Calculated properties

compound	space group	theory	remark	ΔH_mix relative to NbS2 (R-3m) and WS2 (R-3m) [meV atom⁻¹]
NbW3S8	R-3m	r2SCAN+D3(BJ)	doubtful: the cell and its end members may not have kept one structure	-8.131